DFT results

Calculations on Hf0.5Zr0.5O2:Ge (Pca2₁, Ge on 6.25% of cation sites) (film constrained in plane to the (111) net of the polar phase, biaxially strained by -1%, own lowest-energy orientation, alloy modeled by one Hf15Zr15Ge2O64 SQS) with r2SCAN (remark: not checked against measurements) yield a calculated bandgap energy (counting any defect levels) of 4.45 eV.

Calculations on N_O in low-density a-InGaZnO4 (4.75 g/cm³) (O site with Ga–O = 1.82 Å and In–O = 2.06, 2.11 Å before defect formation) with DD-PBE0 (remark: a learned potential made the glass; not checked against measurements, and a related check on crystals missed; a single hole may be bound too weakly; one site in one model) yield a donor ionization energy (+1/0) of 1.72 eV, a (0/-1) defect level below the bottom of the conduction band of 0.93 eV, a (+1/0) defect level above the top of the valence band of 2.55 eV and an acceptor ionization energy (0/-1) of 3.34 eV.

Calculations on the gas-phase reaction SnH3(iPr) → SnH3 + iPr with ωB97M-V//PBE0-D3(BJ) yield a bond dissociation enthalpy at 298 K of 252.7 kJ/mol, a reaction Gibbs energy, ΔrG, at T = 298 K and p = 1 bar of 201 kJ/mol, a reaction Gibbs energy, ΔrG, at T = 500 K and p = 1 bar of 166 kJ/mol and a reaction Gibbs energy, ΔrG, at T = 700 K and p = 1 bar of 131 kJ/mol.

With r2SCAN, we obtain for the substitutional In-Pd pair (both on Cu sites) in copper (space group #225) (108-atom host supercell) an In–Pd distance in the lowest-energy configuration found of 2.63 angstrom.

With a collision-limit estimate on ωB97M-V//PBE0-D3(BJ) with Lindemann falloff, we obtain for the gas-phase reaction CH2CHCCH → CH2CCCH + H (remark: not checked against measurements) a log10 of an upper bound on the rate constant in s⁻¹ at 300 °C, in 100 Pa of N2 of -21.0.

With r2SCAN, we obtain for lithium replacing indium (LiIn) in indium monophosphide (energetically preferred configuration in each charge state) a lowest eigenvalue of the elastic dipole tensor in charge state -1, with the Fermi level at the VBM (positive for lattice expansion) of -7.1 eV, a middle eigenvalue of the elastic dipole tensor, charge state -1, EF at the valence band maximum (positive for lattice expansion) of -1.7 eV and a most positive principal value of the elastic dipole tensor for charge state -1, Fermi level pinned at the VBM (positive for an expansive defect) of -1.7 eV.

Calculations on charge-compensated Gd/Ge co-doped polar orthorhombic HfO2 (Pca2_1) with Gd on 12.5% and Ge on 6.25% of cation sites and vacancies on 3.12% of O sites (cell and ions relaxed to zero stress, single Hf26Gd4Ge2O62 SQS cell) with HSE06 (remark: not checked against measurements) yield a cell length a of 5.256 angstrom, a lattice parameter b of 5.099 angstrom and a lattice constant c of 5.118 angstrom.

With r2SCAN-D4//ωB97X-D3(BJ), we obtain for the gas-phase dissociation WF5(OEt) → WF5 + OEt (remark: not checked against measurements; a structure keeps a stray imaginary mode) a bond dissociation energy at 0 K of 4.08 eV.

Calculations on the reaction Ti(NH)F* + H* → Ti(NH)* + HF* on N/Ti-terminated TiN(100) with harmonic transition-state theory on r2SCAN+rVV10//rev-vdW-DF2 (remark: the same calculation in rev-vdW-DF2 missed its lab check on barriers; freeing the products takes more than this barrier; a reactant or product has no intact minimum) yield a log₁₀(k1/s⁻¹), forward step, per site with θ = 1 for each adsorbed reactant, T = 200 °C of -15.5, a log₁₀(k1/s⁻¹), forward step, per site with θ = 1 for each adsorbed reactant, T = 300 °C of -10.4 and a log₁₀(k1/s⁻¹), forward step, per site with θ = 1 for each adsorbed reactant, T = 400 °C of -6.8.

Calculations on tetragonal (P42/nmc) HfO2 with Mg on 3.12% of the cation sites and compensating vacancies on 1.56% of the O sites (clamped to the polar phase's (001) plane at -3% biaxial strain, in its own lowest orientation, one quasi-random Hf31MgO63 cell) with LDA (remark: the same calculation in r2SCAN+rVV10 missed its lab check; the tetragonal cell is distorted, and is tetragonal only on average) yield an εr^S (static, mean) of 27.2, a total (electronic + ionic) out-of-plane dielectric constant at fixed strain, with the fourfold axis normal to the film of 19.5, an ε_min^S (static, smallest principal value) of 19.4, a second-largest principal static permittivity at constant strain of 25.7 and a highest principal static k value at fixed strain of 36.5.

With HSE06 ΔSCF on r2SCAN+rVV10 geometries, we obtain for a Hf atom (in Cl2Hf; bonded to 2 Cl, and to 2 O of the surface) of the adsorbed product of the step O-H* + O-HfCl3* → (O)2HfCl2* + HCl (earlier: HfCl4 binds at O-H and loses Cl as HCl) on Si(100)-(2×1) with one OH and one H coadsorbed on each dimer in a non-alternating arrangement along the row (adsorption density 0.85 nm⁻²) (remark: not checked against measurements; the product may have lower forms; less sure, as electrons probably drifted into a level that the hole pulls down; less sure for a transition metal in a compound) a Hf 4f7/2 binding energy shift relative to Hf bonded to 4 Cl in gas-phase HfCl4 of -2.72 eV.

With a collision-limit estimate on PBE0-D3(BJ), we obtain for the gas-phase reaction IrCp(C2H4)2 → Ir(C2H4)2 + Cp (remark: not checked against measurements) an upper-limit estimate of log10(k∞ / s⁻¹) at T = 200 °C of -18.6, an upper-limit estimate of log10(k∞ / s⁻¹) at T = 300 °C of -11.8 and an upper-limit estimate of log10(k∞ / s⁻¹) at T = 400 °C of -7.1.